DFT (LDA) run on ZrSiC2 in P3m1, +1.6% biaxial strain in the (0001) plane, other dimensions held finished: hole effective mass (harmonic mean over directions) = 1.388 mₑ